Simulation summary

Q: What does DFT-PBE give for hafnium vanadium silicide (HfV3Si4) in Pmm2 (biaxial ε_∥ = -2%, (100) plane)?
A: The average DOS within approximately ±0.2 eV of the Fermi level is 0.623 states/eV per atom, the total energy per atom referenced to zero strain is 3.550 meV atom⁻¹ and the average in-plane stress (σ_xx + σ_yy)/2 (tensile > 0) is -1.959 GPa.

Q: What does BLYP give for WCrSi4 in Cmmm (+1.6% biaxial strain in the (001) plane, other dimensions held)?
A: The average DOS within approximately ±0.2 eV of the Fermi level is 0.099 states/eV per atom.

Q: What does DFT-PBEsol give for Fe2CoMn in R-3m (remark: doubtful)?
A: The average DOS within approximately ±0.2 eV of the Fermi level is 1.361 states/eV per atom, the average electron speed at the Fermi level is 2.932 10⁵ m/s, the spin polarization near the Fermi level is -9.94 %, the largest local spin magnetic moment μ_spin is 1.308 Bohr magnetons, the isotropically averaged Drude plasma energy is 6.381 eV and the intraband plasma energy for polarisation parallel to the basal plane is 6.971 eV.

Q: What does DFT (LDA) give for hexagonal diamond tin in P63/mmc?
A: The average DOS within approximately ±0.2 eV of the Fermi level is 0.073 states/eV per atom.